{"formula": "Y2Mg2In", "sg": "No. 166", "xc": "r2SCAN meta-GGA", "orbital-resolved DOS at E_F for Y 4d (eV⁻¹ per Y atom)": 1.57, "orbital-resolved DOS at E_F for In 5s (eV⁻¹ per In atom)": 0.027, "orbital-resolved DOS at E_F for In 5p (eV⁻¹ per In atom)": 0.52}